Simulation summary

At the rev-vdW-DF2 level, atomic Si adsorbed on Al-terminated RuAl(100) (remark: this method missed its lab check) shows a formation energy (against SiH4(g) and H2(g)) of 0.03 eV.
At the hybrid DFT (HSE06) level, V_O defect in the interface region of a-Al2O3 on a-InGa3Zn2O8 (3.1 Å into the amorphous Al2O3 from interface 2, at a site bonded to 3 Al, Fermi level at the VBM of amorphous InGa3Zn2O8, against O2 molecules) (remark: one site in one model; a lower structure may be missing; not checked against measurements) shows a formation energy (charge +2) of -2.29 eV.
According to rev-vdW-DF2, Al(CH3)2ClI on Al/Sc-terminated Al3Sc(111) (remark: this method missed its lab check; some starts fell apart, so it may be short-lived) has a formation energy (against Al(s), CH4(g), HCl(g), HI(g) and H2(g)) of -2.81 eV.
According to r2SCAN+rVV10//rev-vdW-DF2, Rh(cod) adsorbed on Rh(111) precovered with 4.0 N per nm² (1.01 nm² cell, cod: 1,5-cyclooctadiene) (remark: the same calculation in rev-vdW-DF2 missed its lab check on clean surfaces; the slab's lower magnetic state isn't used) has a formation energy (against Rh(s), CH4(g) and H2(g)) of 7.20 eV and a change in adsorption energy from the clean surface (positive if weaker) of -0.27 eV.
According to rev-vdW-DF2, SiH3(ads) on (Co,Si)-terminated CoSi(100) with Cl preadsorbed at 8.5 nm⁻² (1.17 nm² cell) (remark: this method missed its lab check on clean surfaces; the surface itself rearranges) has a formation energy (against SiH4(g) and H2(g)) of 0.04 eV and a change in adsorption energy from the clean surface (positive if weaker) of 1.25 eV.
According to DFT (r2SCAN), an interstitial N2 molecule in amorphous InGaZnO4 (cooled at 270 K/ps) (at a site beside a void where it rests at charge 0 as an N2 molecule, with N bonded to In at 2.53 Å, and N bonded to no metal, Fermi level at the conduction band minimum, against N2 gas) (remark: a learned potential made the glass; not checked against measurements; without dispersion; one site in one model) has a formation energy (charge 0) of 0.23 eV.
According to RPBE//rev-vdW-DF2, SiF2CH3 adsorbed on the (010) surface of NiSi with mixed Ni/Si termination (lattice parameters b < a < c) (remark: the same calculation in rev-vdW-DF2 missed its lab check) has a formation energy (against CH4(g), SiH4(g), HF(g) and H2(g)) of -2.23 eV.
According to optB88-vdW//rev-vdW-DF2, CH2C(O)N on Cu(111) (remark: the same calculation in rev-vdW-DF2 missed its lab check) has a formation energy (against CH4(g), NH3(g), H2O(g) and H2(g)) of 4.12 eV.
According to rev-vdW-DF2, CH2C(C)CH on Ru(10-15) (remark: this method missed its lab check) has a formation energy (against CH4(g) and H2(g)) of 3.32 eV.
According to DFT (r2SCAN), an O vacancy near the interface of amorphous HfO2 on amorphous InGaZn4O7 (4.0 Å into the amorphous InGaZn4O7 from interface 1, at a site bonded to 1 In + 3 Zn, Fermi level at the VBM of amorphous InGaZn4O7, against O2 molecules) (remark: one site in one model; not converged with the cell's size; not checked against measurements) has a formation energy (charge 0) of 3.74 eV.
At the DFT (r2SCAN) level, Cl interstitial in 2:1:2 (In:Ga:Zn) amorphous In-Ga-Zn oxide (mean over sites, Fermi level at the conduction band minimum, against ½Cl2) (remark: a learned potential made the glass; not checked against measurements) shows a formation energy (charge -1) of -0.75 eV.
At the RPBE//rev-vdW-DF2 level, SiHN(CH3)2 on Si-terminated TiSi(210) (b < c < a setting) (remark: the same calculation in rev-vdW-DF2 missed its lab check) shows a formation energy (against CH4(g), NH3(g), SiH4(g) and H2(g)) of 1.83 eV.
At the r2SCAN+rVV10//rev-vdW-DF2 level, CH3CH adsorbed on Si-terminated TaSi2(10-12) (remark: the same calculation in rev-vdW-DF2 missed its lab check) shows a formation energy (against CH4(g) and H2(g)) of 1.32 eV.
At the rev-vdW-DF2 level, CH2C adsorbed on Al-terminated γ-TiAl(110) (remark: this method missed its lab check) shows a formation energy (against CH4(g) and H2(g)) of 2.02 eV.
According to RPBE//rev-vdW-DF2, Ta((CH3)3CNH)(NH2) adsorbed on N-terminated ε-TaN(10-11) (remark: the same calculation in rev-vdW-DF2 missed its lab check) has a formation energy (against Ta(s), CH4(g), NH3(g) and H2(g)) of 2.18 eV.
At the optB88-vdW//rev-vdW-DF2 level, Si(CH3)2 adsorbed on Mo(110) (remark: the same calculation in rev-vdW-DF2 missed its lab check) shows a formation energy (against CH4(g), SiH4(g) and H2(g)) of -0.58 eV.